Computed values

Compound; Space group; Case; Functional; Remark; Result
gas-phase ion-pair dissociation e⁻ + BF2I → BFI⁺ + F⁻ + e⁻; -; -; B2GP-PLYP-D3(BJ)//ωB97X-D3(BJ); not checked against measurements; thermochemical threshold at 0 K 11.06 eV
unsaturated Si bond (backing atoms Ge, Ge, O) in the vicinity of the boundary between HfO2/SiO2 and Si0.75Ge0.25(001) constrained to the Si in-plane lattice parameter; -; 0.4 Å into the Si0.75Ge0.25 from interface 4, the lower (001) face of Si0.75Ge0.25 against SiO2, total charge 0, reaction: Si-F + H2O → Si-OH + HF; HISS; "one path at one site in one model; not checked against measurements"; back-reaction barrier, Eb,rev 0.42 eV
ZnO; -; F_O–Cu_Zn center, charge +1, Cs symmetry, local vibrational mode: the highest of 2, in a phonon gap; r2SCAN; -; "KE(defect F)/KE(mode) 0.84; fraction of the mode's kinetic energy on a Zn atom 2.09 Å from the defect's F atom (larger fraction of 2 such atoms) 0.05; squared amplitude of the normalised mass-weighted eigenvector on a Zn atom 2.09 Å from the defect F, smaller of 2 such values 0.05; angle of the mode eigenvector to the crystallographic c axis at the defect's fluorine atom 88 °"
amorphous indium gallium zinc oxide with an atomic ratio of In:Ga:Zn = 2:1:1; -; "O atom (bonded to 1 In and 2 Ga; 3.88 Å from the defect) at interstitial H (charge +1; as a hydroxyl; nearest metals In at 2.6 Å, In at 2.7 Å, In at 2.7 Å, Zn at 2.8 Å and Ga at 3.2 Å)"; r2SCAN; "not checked against measurements; a learned potential made the glass; without the cell's charged background, about 0.2 eV higher per unit of positive charge; with the core hole its sign may differ"; "initial-state O 1s core-level shift (CLS) from the mean O binding energy in the defect-free film 0.60 eV; initial-state ΔBE(O 1s) vs. the same atom without the defect 0.15 eV"
P42/nmc-phase ZrO2 whose cation sites are 3.12% Mg and whose O sites are 1.56% vacant, the vacancies compensating the dopant; -; Zr31MgO63 SQS supercell, one configuration, matched to the polar phase's (111) plane at 0% biaxial strain, own lowest-energy orientation; r2SCAN; the same calculation in r2SCAN+rVV10 missed its lab check; "mean static relative permittivity at constant strain 52.9; static εzz at fixed strain, z along the film normal and the fourfold axis at about 55° to z 51.6; smallest principal static relative permittivity, strain-clamped 18.9; intermediate principal static dielectric constant at constant strain 68.4; ε_max^S (static, largest principal value) 71.4"
vapor-phase elimination of atomic O from S(O)H2 to give H2S; -; -; ωB97M-V//ωB97X-D3(BJ); not checked against measurements; energy required to break the bond at T = 0 K 2.74 eV
reaction Al(CH3)3* → Al(CH3)2* + CH3* on Al-terminated θ-CuAl2(001) precovered with 15.7 Al per nm²; -; slab cell with a surface area of 1.46 nm²; r²SCAN+rVV10//rev-vdW-DF2; "the same calculation in rev-vdW-DF2 missed its lab check on clean surfaces' barriers; the surface itself rearranges; an adsorbed state may be short-lived"; activation energy (Ea) relative to the adsorbed reactant state 0.02 eV
amorphous In-Ga-Zn oxide (In:Ga:Zn = 1:1:2); -; O atom (bonded to 2 In, 1 Ga and 1 Zn at 2.01 to 2.37 Å), defect-free, quenched sample 3; LAK on r²SCAN geometries; "such values missed their lab check; a learned potential made the glass"; C_Q (e²qQ/h) of ¹⁷O 3.70 MHz
amorphous indium gallium zinc oxide with an atomic ratio of In:Ga:Zn = 2:2:1; -; "Ga atom (bonded to 5 O; 2.84 Å from the defect) at interstitial H (charge +1; as a hydroxyl; nearest metals Ga at 2.4 Å, In at 2.5 Å, Ga at 2.7 Å, Ga at 2.8 Å and In at 3.2 Å)"; HSE06 on r²SCAN geometries; "such values missed their lab check; a learned potential made the glass"; ⁷¹Ga C_Q -12.8 MHz
RuSi; Pm-3m, no. 221; free-standing 0.78 nm diameter [110] nanowire, 16-atom Ru8Si8 repeat unit, axial transport at 300 K; PBEsol on rescaled r²SCAN geometries; not checked against measurements; "ballistic Landauer conductance 6.19 G₀; ballistic conductance per unit area 1.00 ×10¹⁵ S/m²; per-area ballistic conductance ratio (G/A)/(G/A)_bulk 2.22; σ/σ_bulk in the constant relaxation time approximation with τ = τ_bulk 0.864; relative contribution of the majority spin channel to the total ballistic conductance 44 %"
free-standing (010) slab of polar orthorhombic (Pca21) HfO2 with 6 cation layers; -; ε_biaxial = +1.5%, bare slab, polar axis ∥ [001]; r²SCAN on r²SCAN+rVV10 geometries; not checked against measurements; bulk energy change from the unstrained monoclinic (P21/c) phase to the parent crystal at the slab's strain 74.3 meV per cation
Cu(111) slab, initially bare, with H surface coverage of 27.3 atoms per square nanometre; -; 0.66 nm² slab cell; r²SCAN+rVV10; "a rebuilt layer, which a real surface needn't reach; from a provisional projection"; "average back-bond ICOHP to Cu before surface modification (bonds that stay intact, surface Cu that receives 4 added H) -0.87 eV; average back-bond ICOHP to Cu after surface modification (unbroken bonds, surface Cu with 4 added H) -0.54 eV"
Ag adatom on freestanding pristine 1H-WSe2 monolayer, biaxially stretched by 2%; -; -; rev-vdW-DF2 on r²SCAN+rVV10 geometries; the same calculation in r2SCAN+rVV10 missed its lab check; "E_sheet + E_free atom − E_sheet+atom at the most stable site 0.59 eV; transition-state energy relative to the isolated atom, for passage through the sheet 2.91 eV"
a shorted capacitor of polar (Pca21) Hf0.5Zr0.5O2 (001) between CoAl(110) electrodes; -; 8 cation planes thick, ordered alloy, CsCl-type CoAl strained to fit the film, abrupt single-domain model, polarization counted from cubic fluorite, polarized from bottom to top, with one O moved from the film's outermost layer into the electrode at the bottom interface, one per 79 Å², neutral cell, planes counted from the interface that the polarization points away from; r²SCAN+rVV10; "not checked against measurements; the electrode is strained by up to 6.9%"; "defect-induced Δ(E_band − EF) in cation plane 1 0.06 eV; defect-induced Δ(E_band − EF) in cation plane 2 0.02 eV; defect-induced Δ(E_band − EF) in cation plane 3 0.02 eV; defect-induced Δ(E_band − EF) in cation plane 4 0.01 eV; defect-induced Δ(E_band − EF) in cation plane 5 0.01 eV; defect-induced Δ(E_band − EF) in cation plane 6 0.00 eV"
the gas-phase reaction PF3 + NH3 → PF2(NH2) + HF; -; -; ωB97M-V//PBE0-D3(BJ); not checked against measurements; "298 K reaction enthalpy 49.3 kJ mol⁻¹; reaction Gibbs energy, ΔrG, at T = 298 K and p = 1 bar 47 kJ mol⁻¹; reaction Gibbs energy, ΔrG, at T = 500 K and p = 1 bar 45 kJ mol⁻¹; reaction Gibbs energy, ΔrG, at T = 700 K and p = 1 bar 42 kJ mol⁻¹"
interstitial F at the asymmetric 70° grain boundary (10 -6 -4 1)/(8 -6 -2 -9) in hcp Ru; -; site ranked 26 of 79 from the most stable by a learned potential, 0.99 solute atoms per nm²; LAK + Landauer transport; "the same calculation in r2SCAN missed its lab check on pure metals' clean boundaries; it moved off that site as it relaxed"; "excess specific resistance relative to the clean boundary 0.098 fΩ m²; areal resistance 0.864 fΩ m²; average probability that an electron coming from the (10 -6 -4 1) grain is reflected 55.0 %; average probability that an electron coming from the (8 -6 -2 -9) grain is reflected 60.4 %; Landauer conductance per unit cross-sectional area 0.6682 ×10¹⁵ S/m²"
gas-phase reaction NiBr(NH2)⁻ → Ni(NH2)⁻ + Br; -; -; ωB97M-V//ωB97X-D3(BJ); "not checked against measurements; a ground state's spin is unsure"; E_diss at 0 K 4.97 eV
amorphous In-Ga-Zn oxide (In:Ga:Zn = 5:1:3); -; "In atom (with a share of the trapped electrons; neighbours O at 2.12, 2.21, 2.22, 2.23 and 2.23 Å; nearest metal Zn at 2.91 Å; 2.06 Å from the defect) at an O vacancy (charge 0; the missing O was bonded to 2 In and 1 Zn; nearest metals In at 1.4 Å, In at 2.1 Å, Zn at 2.2 Å, In at 3.2 Å and Zn at 3.3 Å)"; HSE06 ΔSCF on r²SCAN geometries; "not checked against measurements; a learned potential made the glass"; ΔBE(In 3d) relative to the In mean in the defect-free film -0.30 eV
surface reaction CFO_ads → CO_ads + F_ads on single-crystal Rh(211); -; -; RPBE//rev-vdW-DF2; the saddle is mainly another motion than the bond's breaking; activation energy (Ea) relative to the adsorbed reactant state 0.27 eV
neutral Lu atom interacting with a neutral Tl atom in vacuum; -; Tl → Lu (at rest), vs. E_lab, classical scattering on the repulsive part of V(r), lowest state found; scalar-relativistic r²SCAN; not checked against measurements; "Sn at 217 eV 623 eV Å²; Sn at 650 eV 1210 eV Å²; Sn at 2168 eV 2390 eV Å²; Sn at 6504 eV 4210 eV Å²"
reaction Ir(C2H4)2Cp(g) + 37/4 O2(g) → Ir(s) + C2H4(g) + 7 CO2(g) + 9/2 H2O(g); -; -; optB88-vdW//rev-vdW-DF2; this method missed its lab check, putting depositions too far uphill; "ΔE_rxn (electronic) -39.45 eV; ΔG_rxn (200 °C, each gas at 1 bar) -40.59 eV; ΔG_rxn (300 °C, each gas at 1 bar) -40.87 eV; ΔG_rxn (400 °C, each gas at 1 bar) -41.15 eV"
alpha-AlF3 (01-12) slab with one surplus AlF3 formula unit on the surface; -; ligand transfer F* + BBr3 → Br* + BFBr2, which hands Br to the added Al atom (originally bonded to 5 F), 1.92 nm² slab cell; r²SCAN+rVV10; -; length of the newly formed Br-Al bond in the product 2.22 angstrom
Ga2O3 in the amorphous state; -; "O atom (bonded to 4 Ga; 2.96 Å from the defect) at interstitial H (charge -1; as a hydroxyl; nearest metals Ga at 2.4 Å, Ga at 2.4 Å, Ga at 2.5 Å, Ga at 2.8 Å and Ga at 3.2 Å)"; LAK on r²SCAN geometries; "such values missed their lab check; a learned potential made the glass; metals trap two of the electrons, and in HSE06 such forms are almost never as stable as charge +1; includes a lasting rearrangement of the glass"; C_Q (e²qQ/h) of ¹⁷O -2.23 MHz
C5Me5H adsorbed on α-cristobalite SiO2(101) with 4.9 single silanols per nm²; -; molecular adsorption, coverage 0.61 nm⁻²; RPBE-D3//r²SCAN+rVV10; the same calculation in r2SCAN+rVV10 missed its lab check; E_ads (negative for stable adsorption) -0.84 eV
an O vacancy in amorphous In-Ga oxide (In:Ga = 3:1); -; 180-atom sample no. 3; HSE06 (relaxed in HSE06) + transition-state theory with r²SCAN prefactors; "a learned potential made the glass; not checked against measurements"; "activation energy Ea for diffusion of the defect with charge +2 between 100 and 400 °C 1.28 eV; common logarithm of the pre-exponential diffusion constant D₀ in cm² s⁻¹, charge state +2, 100 to 400 °C -1.2"
InGaZnO4 in a low-density amorphous state at 5.53 g/cm³; -; O atom (bonded to 1 In, 1 Ga and 1 Zn at 1.81 to 2.15 Å), defect-free, melt-quenched sample 7; r2SCAN; "such values missed their lab check; a learned potential made the glass; the sign means little, as η is near 1"; "C_Q (e²qQ/h) of ¹⁷O -4.51 MHz; EFG asymmetry parameter η 0.91"
a vacancy of Si in free-standing monolayer MoSi2N4; -; -; HSE06; such sites, shapes and spins missed their lab check; net magnetic moment from spin at q = -1 1 μ_B
clean TiN(100) surface; -; "O atom (bonded to C, and to Ti of the surface; O-C 1.22 Å, O-surface Ti 2.14 Å; one of 2 alike) of intact adsorbed tricarbonyl(2,3-dimethylbutadiene)ruthenium, surface concentration Γ = 0.86 nm⁻²"; r²SCAN ΔSCF on r²SCAN+rVV10 geometries; its lab check passed, but had no case like this; O 1s core-level binding energy (CLBE, Fermi-level reference, aligned to one measured peak) 532.38 eV
single Zn atom on Se-deficient freestanding monolayer GaSe, one Se atom removed from the top surface; -; -; HSE06+rVV10 on r²SCAN+rVV10 geometries; "the same calculation in r2SCAN+rVV10 missed its lab check; may not be converged; a lower state that displaces an atom of the sheet isn't counted"; "E_sheet + E_free atom − E_sheet+atom at the most stable site 1.17 eV; most favorable site energy, adatom on the perfect sheet as reference -1.01 eV"
a free-standing (0001) film of 2 cation layers cut from wurtzite (P63mc) GaN; -; 2×2 cell, with 3 × (F⁻ added on the positive face and H⁺ added on the negative face) per 35 Å² cell; one-shot HSE06 on r²SCAN+rVV10 orbitals and geometries; "not checked against measurements; sensitive to the arrangement of H; the k-mesh can miss a band edge"; "electron affinity from the bulk CBM at the positive polar surface 4.72 eV; electron affinity from the bulk CBM at the negative polar surface 1.79 eV"
clean Mo(110) surface; -; "reaction ZnEt2 → C4H9Zn* + H* (by C-H scission; ZnEt2 = diethylzinc) at a full inhibitor layer of (dimethylamino)trimethylsilane (bound by SiMe3(NMe2) → SiC5H14N* + ½ H2; 2.0 per nm²), surface cell area 1.54 nm², p = 10 Pa"; transition-state theory on optB88-vdW//r²SCAN+rVV10; "not checked against measurements; an unconfirmed saddle; other bonds change too; the inhibitors move aside, over an unknown barrier; with estimated vibrations"; log10(k_rev/s⁻¹) at 250 °C -5.1
the gas-phase ligand exchange MoF5 + BH3 → MoHF4 + BH2F; -; -; ωB97M-V//ωB97X-D3(BJ); -; "Eckart tunnelling factor κ at 100 °C for the highest TS 1; Eckart tunnelling factor κ at 200 °C for the highest TS 1; Eckart tunnelling factor κ at 300 °C for the highest TS 1; Eckart tunnelling factor κ at 400 °C for the highest TS 1"